bare Cu(100), ordered monolayer of the phosphonic acid C11H25O3P (R-PO(OH)2 → RPO3H* + ½ H2, R = undecyl), 3.94 molecules per nm², 1 per cell by rev-vdW-DF2 (remark: not checked against measurements) -> SAM formation energy per molecule vs the unfunctionalized surface and gas-phase precursor (negative if exothermic) -2.44 eV, reaction energy per unit area relative to the uncoated surface and gas-phase molecules (negative = favorable) -9.6 eV/nm², work function of the bare surface 4.84 eV